Relaxed structures from a DFT study of the etch step (*C)3CF + HF(g) → (*C)2CF2 + *CH (HF breaking the C-C back bond) on diamond(111), with one F on each top C atom

They can include metastable forms, forms that only their symmetry keeps from distorting, and reference structures, such as a clean host or a free molecule. Many lattices were held, and may come from another functional. Learned potentials proposed many of the starting structures, and made any amorphous part.

A slab (96 C, 17 F and 17 H atoms), relaxed in r2SCAN+rVV10 with the first 48 atoms held:
130
Lattice="10.0616 0 0 -5.0308 8.7136 0 0 0 22.5" pbc="T T F"
H 1.258 0.726 6
H 3.773 0.726 6
H 6.288 0.726 6
H 8.804 0.726 6
H 0 2.905 6
H 2.515 2.905 6
H 5.031 2.905 6
H 7.546 2.905 6
H -1.258 5.083 6
H 1.258 5.083 6
H 3.773 5.083 6
H 6.288 5.083 6
H -2.515 7.261 6
H 0 7.261 6
H 2.515 7.261 6
H 5.031 7.261 6
C 1.258 0.726 7.101
C 3.773 0.726 7.101
C 6.288 0.726 7.101
C 8.804 0.726 7.101
C 0 2.905 7.101
C 2.515 2.905 7.101
C 5.031 2.905 7.101
C 7.546 2.905 7.101
C -1.258 5.083 7.101
C 1.258 5.083 7.101
C 3.773 5.083 7.101
C 6.288 5.083 7.101
C -2.515 7.261 7.101
C 0 7.261 7.101
C 2.515 7.261 7.101
C 5.031 7.261 7.101
C 0 0 7.615
C 2.515 0 7.615
C 5.031 0 7.615
C 7.546 0 7.615
C -1.258 2.178 7.615
C 1.258 2.178 7.615
C 3.773 2.178 7.615
C 6.288 2.178 7.615
C -2.515 4.357 7.615
C 0 4.357 7.615
C 2.515 4.357 7.615
C 5.031 4.357 7.615
C -3.773 6.535 7.615
C -1.258 6.535 7.615
C 1.258 6.535 7.615
C 3.773 6.535 7.615
C 0 0 9.153
C 2.515 0 9.153
C 5.031 0 9.153
C 7.546 0 9.153
C -1.258 2.178 9.153
C 1.258 2.178 9.153
C 3.773 2.178 9.153
C 6.288 2.178 9.153
C -2.516 4.357 9.153
C 0 4.357 9.153
C 2.515 4.357 9.153
C 5.031 4.357 9.153
C -3.773 6.535 9.153
C -1.258 6.535 9.153
C 1.258 6.535 9.153
C 3.773 6.535 9.153
C 0 1.452 9.666
C 2.515 1.452 9.666
C 5.031 1.452 9.666
C 7.546 1.452 9.666
C -1.258 3.631 9.666
C 1.258 3.631 9.666
C 3.773 3.631 9.666
C 6.288 3.631 9.666
C -2.515 5.809 9.666
C 0 5.809 9.666
C 2.515 5.809 9.666
C 5.031 5.809 9.666
C -3.773 7.987 9.666
C -1.258 7.988 9.666
C 1.258 7.988 9.666
C 3.773 7.987 9.666
C 0 1.452 11.211
C 2.515 1.452 11.211
C 5.031 1.452 11.211
C 7.546 1.452 11.211
C -1.258 3.63 11.211
C 1.258 3.63 11.211
C 3.773 3.631 11.211
C 6.288 3.631 11.211
C -2.516 5.809 11.211
C 0 5.809 11.211
C 2.516 5.809 11.211
C 5.031 5.809 11.211
C -3.773 7.988 11.211
C -1.258 7.988 11.211
C 1.258 7.988 11.211
C 3.773 7.988 11.211
C 1.258 0.726 11.714
C 3.773 0.727 11.714
C 6.288 0.727 11.714
C 8.804 0.726 11.714
C 0 2.904 11.713
C 2.516 2.905 11.714
C 5.031 2.905 11.714
C 7.546 2.904 11.714
C -1.258 5.083 11.71
C 1.258 5.083 11.71
C 3.773 5.083 11.714
C 6.288 5.083 11.714
C -2.516 7.261 11.714
C 0 7.262 11.71
C 2.516 7.262 11.713
C 5.031 7.261 11.714
F 1.258 0.726 13.076
F 3.774 0.725 13.076
F 6.288 0.725 13.076
F 8.804 0.726 13.076
F 0 2.906 13.076
F 2.514 2.906 13.077
F 5.031 2.905 13.076
F 7.547 2.905 13.076
F -1.26 5.081 13.078
F 1.261 5.081 13.079
F 3.772 5.083 13.077
F 6.29 5.083 13.076
F -2.514 7.261 13.076
F 0 7.265 13.078
F 2.514 7.261 13.076
F 5.031 7.262 13.076
H 0.03 5.804 14.741
F -0.035 5.843 15.66

A slab (96 C, 17 F and 17 H atoms), relaxed in r2SCAN+rVV10 with the first 48 atoms held:
130
Lattice="10.0616 0 0 -5.0308 8.7136 0 0 0 22.5" pbc="T T F"
H 1.258 0.726 6
H 3.773 0.726 6
H 6.288 0.726 6
H 8.804 0.726 6
H 0 2.905 6
H 2.515 2.905 6
H 5.031 2.905 6
H 7.546 2.905 6
H -1.258 5.083 6
H 1.258 5.083 6
H 3.773 5.083 6
H 6.288 5.083 6
H -2.515 7.261 6
H 0 7.261 6
H 2.515 7.261 6
H 5.031 7.261 6
C 1.258 0.726 7.101
C 3.773 0.726 7.101
C 6.288 0.726 7.101
C 8.804 0.726 7.101
C 0 2.905 7.101
C 2.515 2.905 7.101
C 5.031 2.905 7.101
C 7.546 2.905 7.101
C -1.258 5.083 7.101
C 1.258 5.083 7.101
C 3.773 5.083 7.101
C 6.288 5.083 7.101
C -2.515 7.261 7.101
C 0 7.261 7.101
C 2.515 7.261 7.101
C 5.031 7.261 7.101
C 0 0 7.615
C 2.515 0 7.615
C 5.031 0 7.615
C 7.546 0 7.615
C -1.258 2.178 7.615
C 1.258 2.178 7.615
C 3.773 2.178 7.615
C 6.288 2.178 7.615
C -2.515 4.357 7.615
C 0 4.357 7.615
C 2.515 4.357 7.615
C 5.031 4.357 7.615
C -3.773 6.535 7.615
C -1.258 6.535 7.615
C 1.258 6.535 7.615
C 3.773 6.535 7.615
C 2.513 0.002 9.133
C 6.295 2.174 9.148
C -2.512 4.354 9.147
C -1.281 6.549 9.108
C 6.285 6.536 9.133
C 0.004 8.712 9.147
C 0 0 9.155
C -1.251 2.178 9.154
C 1.261 2.189 9.18
C 3.779 2.176 9.154
C -0.001 4.368 9.172
C 2.519 4.355 9.197
C 5.036 4.353 9.154
C 1.248 6.53 9.172
C 3.765 6.527 9.18
C 2.519 8.708 9.154
C -2.524 5.813 9.637
C -0.062 5.845 9.617
C -3.772 7.987 9.649
C -1.265 7.993 9.637
C 2.521 1.442 9.653
C 5.041 1.447 9.66
C 7.554 1.448 9.664
C 0.004 1.457 9.677
C -1.248 3.627 9.671
C 3.784 3.624 9.69
C 6.298 3.624 9.66
C 1.275 3.658 9.745
C 2.501 5.781 9.745
C 5.042 5.809 9.653
C 1.265 7.981 9.671
C 3.771 7.982 9.677
C -0.138 5.889 11.107
C 0.011 1.448 11.225
C 2.541 1.405 11.175
C 5.052 1.434 11.201
C 7.562 1.443 11.207
C -1.237 3.633 11.216
C 6.315 3.621 11.201
H 0.748 5.378 11.236
C -2.525 5.81 11.165
C 5.085 5.81 11.175
C -3.767 7.984 11.182
C -1.263 7.995 11.165
C 1.266 7.968 11.216
C 3.782 7.98 11.225
C 3.82 3.604 11.251
C 1.333 3.576 11.406
C 2.601 5.772 11.406
C 1.267 0.704 11.697
C 3.793 0.696 11.684
C 6.307 0.711 11.71
C 8.816 0.719 11.72
C 2.582 2.779 11.744
C 5.072 2.881 11.716
C 7.569 2.896 11.71
C -1.298 5.096 11.672
C 3.915 5.088 11.744
C 6.325 5.08 11.684
C -2.515 7.261 11.681
C -0.032 7.29 11.672
C 5.054 7.264 11.697
C 0.023 2.896 11.779
C 2.534 7.246 11.778
C 1.694 4.831 12.405
F 3.822 0.636 13.041
F -1.384 5.098 13.032
F 6.391 5.086 13.041
F -2.52 7.264 13.041
F -0.076 7.363 13.032
F 1.248 0.67 13.057
F 6.31 0.725 13.072
F 8.806 0.725 13.082
F 2.644 2.488 13.072
F -0.026 2.881 13.146
F 5.082 2.875 13.081
F 7.558 2.886 13.072
F 4.198 5.179 13.072
F 0.714 5.397 13.09
F 2.523 7.296 13.146
F 5.074 7.298 13.057
F 2.355 4.449 13.495

A slab (96 C, 17 F and 17 H atoms), relaxed in r2SCAN+rVV10 with the first 48 atoms held:
130
Lattice="10.0616 0 0 -5.0308 8.7136 0 0 0 22.5" pbc="T T F"
H 1.258 0.726 6
H 3.773 0.726 6
H 6.288 0.726 6
H 8.804 0.726 6
H 0 2.905 6
H 2.515 2.905 6
H 5.031 2.905 6
H 7.546 2.905 6
H -1.258 5.083 6
H 1.258 5.083 6
H 3.773 5.083 6
H 6.288 5.083 6
H -2.515 7.261 6
H 0 7.261 6
H 2.515 7.261 6
H 5.031 7.261 6
C 1.258 0.726 7.101
C 3.773 0.726 7.101
C 6.288 0.726 7.101
C 8.804 0.726 7.101
C 0 2.905 7.101
C 2.515 2.905 7.101
C 5.031 2.905 7.101
C 7.546 2.905 7.101
C -1.258 5.083 7.101
C 1.258 5.083 7.101
C 3.773 5.083 7.101
C 6.288 5.083 7.101
C -2.515 7.261 7.101
C 0 7.261 7.101
C 2.515 7.261 7.101
C 5.031 7.261 7.101
C 0 0 7.615
C 2.515 0 7.615
C 5.031 0 7.615
C 7.546 0 7.615
C -1.258 2.178 7.615
C 1.258 2.178 7.615
C 3.773 2.178 7.615
C 6.288 2.178 7.615
C -2.515 4.357 7.615
C 0 4.357 7.615
C 2.515 4.357 7.615
C 5.031 4.357 7.615
C -3.773 6.535 7.615
C -1.258 6.535 7.615
C 1.258 6.535 7.615
C 3.773 6.535 7.615
C 0 0 9.154
C 2.515 0 9.153
C 5.031 0 9.153
C 7.546 0 9.153
C -1.257 2.178 9.153
C 1.258 2.178 9.153
C 3.773 2.178 9.153
C 6.288 2.179 9.153
C -2.515 4.357 9.153
C 0 4.357 9.153
C 2.516 4.357 9.153
C 5.031 4.357 9.153
C -3.773 6.535 9.153
C -1.258 6.535 9.153
C 1.258 6.536 9.153
C 3.773 6.535 9.153
C 0 1.452 9.666
C 2.516 1.452 9.667
C 5.031 1.452 9.666
C 7.546 1.452 9.666
C -1.257 3.631 9.665
C 1.258 3.631 9.666
C 3.773 3.631 9.666
C 6.288 3.631 9.666
C -2.515 5.809 9.666
C 0 5.809 9.666
C 2.515 5.809 9.666
C 5.031 5.809 9.667
C -3.773 7.988 9.667
C -1.258 7.988 9.666
C 1.258 7.988 9.666
C 3.773 7.987 9.666
C 0 1.452 11.212
C 2.516 1.452 11.212
C 5.031 1.452 11.211
C 7.546 1.452 11.211
C -1.258 3.63 11.211
C 1.258 3.631 11.211
C 3.773 3.631 11.211
C 6.288 3.631 11.211
C -2.516 5.809 11.211
C 0 5.81 11.211
C 2.515 5.809 11.211
C 5.03 5.809 11.211
C -3.773 7.988 11.212
C -1.258 7.987 11.211
C 1.258 7.988 11.211
C 3.773 7.988 11.211
C 1.258 0.726 11.716
C 3.774 0.726 11.714
C 6.289 0.726 11.714
C 8.803 0.726 11.714
C 0 2.904 11.71
C 2.517 2.904 11.714
C 5.031 2.905 11.714
C 7.546 2.904 11.714
C -1.258 5.083 11.71
C 1.258 5.083 11.709
C 3.773 5.083 11.714
C 6.288 5.082 11.714
C -2.515 7.261 11.715
C 0 7.262 11.714
C 2.515 7.262 11.714
C 5.031 7.262 11.715
F 1.257 0.728 13.078
F 3.774 0.726 13.076
F 6.288 0.726 13.076
F 8.804 0.727 13.076
F 0 2.902 13.078
F 2.515 2.906 13.076
F 5.031 2.905 13.076
F 7.547 2.905 13.076
F -1.261 5.084 13.078
F 1.261 5.085 13.078
F 3.772 5.083 13.076
F 6.289 5.082 13.076
F -2.515 7.26 13.077
F 0 7.26 13.076
F 2.515 7.261 13.076
F 5.03 7.261 13.077
H 0.009 4.37 14.73
F -0.006 4.371 15.653

A slab (96 C, 17 F and 17 H atoms), relaxed in r2SCAN+rVV10 with the first 48 atoms held:
130
Lattice="10.0616 0 0 -5.0308 8.7136 0 0 0 22.5" pbc="T T F"
H 1.258 0.726 6
H 3.773 0.726 6
H 6.288 0.726 6
H 8.804 0.726 6
H 0 2.905 6
H 2.515 2.905 6
H 5.031 2.905 6
H 7.546 2.905 6
H -1.258 5.083 6
H 1.258 5.083 6
H 3.773 5.083 6
H 6.288 5.083 6
H -2.515 7.261 6
H 0 7.261 6
H 2.515 7.261 6
H 5.031 7.261 6
C 1.258 0.726 7.101
C 3.773 0.726 7.101
C 6.288 0.726 7.101
C 8.804 0.726 7.101
C 0 2.905 7.101
C 2.515 2.905 7.101
C 5.031 2.905 7.101
C 7.546 2.905 7.101
C -1.258 5.083 7.101
C 1.258 5.083 7.101
C 3.773 5.083 7.101
C 6.288 5.083 7.101
C -2.515 7.261 7.101
C 0 7.261 7.101
C 2.515 7.261 7.101
C 5.031 7.261 7.101
C 0 0 7.615
C 2.515 0 7.615
C 5.031 0 7.615
C 7.546 0 7.615
C -1.258 2.178 7.615
C 1.258 2.178 7.615
C 3.773 2.178 7.615
C 6.288 2.178 7.615
C -2.515 4.357 7.615
C 0 4.357 7.615
C 2.515 4.357 7.615
C 5.031 4.357 7.615
C -3.773 6.535 7.615
C -1.258 6.535 7.615
C 1.258 6.535 7.615
C 3.773 6.535 7.615
C 0 0 9.153
C 2.515 0 9.153
C 5.031 0 9.153
C 7.546 0 9.153
C -1.257 2.179 9.153
C 1.258 2.178 9.153
C 3.773 2.178 9.153
C 6.289 2.179 9.153
C -2.515 4.357 9.153
C 0 4.357 9.153
C 2.516 4.357 9.153
C 5.031 4.357 9.153
C -3.773 6.535 9.153
C -1.258 6.535 9.153
C 1.258 6.535 9.153
C 3.773 6.535 9.153
C 0 1.452 9.666
C 2.516 1.452 9.667
C 5.031 1.452 9.666
C 7.546 1.453 9.666
C -1.258 3.631 9.666
C 1.258 3.631 9.666
C 3.773 3.631 9.666
C 6.289 3.631 9.666
C -2.515 5.809 9.666
C 0 5.809 9.666
C 2.515 5.809 9.665
C 5.031 5.809 9.666
C -3.773 7.987 9.667
C -1.258 7.987 9.666
C 1.258 7.988 9.665
C 3.773 7.987 9.666
C 0 1.452 11.211
C 2.516 1.452 11.211
C 5.031 1.452 11.211
C 7.546 1.453 11.211
C -1.258 3.63 11.211
C 1.258 3.63 11.211
C 3.773 3.631 11.211
C 6.288 3.631 11.211
C -2.516 5.809 11.211
C 0 5.809 11.211
C 2.516 5.809 11.211
C 5.031 5.809 11.211
C -3.773 7.988 11.211
C -1.258 7.987 11.211
C 1.258 7.988 11.211
C 3.773 7.988 11.211
C 1.258 0.726 11.715
C 3.773 0.726 11.714
C 6.289 0.727 11.714
C 8.804 0.727 11.714
C 0 2.904 11.714
C 2.516 2.904 11.714
C 5.031 2.905 11.714
C 7.546 2.905 11.714
C -1.258 5.082 11.714
C 1.258 5.083 11.71
C 3.774 5.083 11.714
C 6.288 5.083 11.714
C -2.516 7.261 11.714
C 0 7.261 11.71
C 2.516 7.262 11.709
C 5.031 7.261 11.714
F 1.258 0.726 13.076
F 3.773 0.726 13.076
F 6.288 0.725 13.077
F 8.804 0.726 13.076
F 0 2.905 13.076
F 2.516 2.905 13.076
F 5.031 2.905 13.076
F 7.546 2.904 13.076
F -1.256 5.083 13.077
F 1.258 5.08 13.078
F 3.771 5.084 13.077
F 6.288 5.083 13.076
F -2.515 7.261 13.076
F -0.003 7.263 13.078
F 2.518 7.264 13.078
F 5.03 7.261 13.076
H 1.282 6.543 14.747
F 1.262 6.553 15.669

A slab (96 C, 17 F and 17 H atoms), relaxed in r2SCAN+rVV10 with the first 48 atoms held:
130
Lattice="10.0616 0 0 -5.0308 8.7136 0 0 0 22.5" pbc="T T F"
H 1.258 0.726 6
H 3.773 0.726 6
H 6.288 0.726 6
H 8.804 0.726 6
H 0 2.905 6
H 2.515 2.905 6
H 5.031 2.905 6
H 7.546 2.905 6
H -1.258 5.083 6
H 1.258 5.083 6
H 3.773 5.083 6
H 6.288 5.083 6
H -2.515 7.261 6
H 0 7.261 6
H 2.515 7.261 6
H 5.031 7.261 6
C 1.258 0.726 7.101
C 3.773 0.726 7.101
C 6.288 0.726 7.101
C 8.804 0.726 7.101
C 0 2.905 7.101
C 2.515 2.905 7.101
C 5.031 2.905 7.101
C 7.546 2.905 7.101
C -1.258 5.083 7.101
C 1.258 5.083 7.101
C 3.773 5.083 7.101
C 6.288 5.083 7.101
C -2.515 7.261 7.101
C 0 7.261 7.101
C 2.515 7.261 7.101
C 5.031 7.261 7.101
C 0 0 7.615
C 2.515 0 7.615
C 5.031 0 7.615
C 7.546 0 7.615
C -1.258 2.178 7.615
C 1.258 2.178 7.615
C 3.773 2.178 7.615
C 6.288 2.178 7.615
C -2.515 4.357 7.615
C 0 4.357 7.615
C 2.515 4.357 7.615
C 5.031 4.357 7.615
C -3.773 6.535 7.615
C -1.258 6.535 7.615
C 1.258 6.535 7.615
C 3.773 6.535 7.615
C 0.003 0.003 9.133
C 6.282 2.175 9.148
C 5.027 4.354 9.147
C -3.769 6.536 9.133
C 3.798 6.549 9.109
C 2.512 8.712 9.147
C 2.516 0 9.155
C 1.255 2.189 9.181
C 3.767 2.179 9.154
C 8.799 2.176 9.154
C -0.003 4.355 9.196
C 2.517 4.368 9.173
C 7.542 4.353 9.154
C -1.249 6.527 9.181
C 1.268 6.53 9.173
C -0.003 8.709 9.154
C 2.578 5.845 9.617
C 5.04 5.813 9.637
C -3.773 7.987 9.649
C 3.781 7.993 9.637
C -0.005 1.442 9.653
C 5.024 1.448 9.664
C 7.537 1.448 9.66
C 2.512 1.457 9.677
C -1.268 3.625 9.689
C 3.764 3.628 9.671
C 6.28 3.625 9.66
C 1.241 3.658 9.745
C -2.526 5.81 9.653
C 0.016 5.781 9.745
C -1.255 7.982 9.677
C 1.251 7.981 9.671
C 2.655 5.889 11.107
C -0.025 1.405 11.175
C 2.505 1.449 11.225
C 5.017 1.444 11.207
C 7.526 1.435 11.201
C -1.304 3.604 11.249
C 3.753 3.634 11.216
C 6.263 3.622 11.201
H 1.77 5.378 11.237
C -2.569 5.811 11.175
C 5.041 5.81 11.166
C -3.779 7.984 11.183
C -1.266 7.98 11.225
C 1.25 7.968 11.216
C 3.779 7.996 11.166
C 1.184 3.576 11.406
C -0.085 5.772 11.405
C 1.249 0.705 11.698
C 3.763 0.719 11.72
C 6.271 0.711 11.71
C 8.784 0.696 11.684
C -0.066 2.78 11.742
C 5.009 2.897 11.71
C 7.506 2.881 11.716
C -1.399 5.088 11.742
C 3.815 5.097 11.672
C 6.253 5.081 11.684
C -2.538 7.264 11.698
C 2.548 7.29 11.673
C 5.031 7.262 11.682
C 2.494 2.897 11.779
C -0.017 7.246 11.779
C 0.823 4.832 12.407
F 8.757 0.636 13.042
F 3.9 5.099 13.032
F 6.187 5.087 13.042
F 5.036 7.265 13.042
F 2.592 7.364 13.032
F 1.268 0.672 13.058
F 3.772 0.725 13.082
F 6.268 0.726 13.072
F -0.132 2.492 13.071
F 2.542 2.882 13.146
F 5.02 2.887 13.071
F 7.495 2.875 13.08
F -1.68 5.175 13.07
F 1.805 5.399 13.089
F -2.558 7.297 13.058
F -0.007 7.295 13.146
F 0.165 4.452 13.5
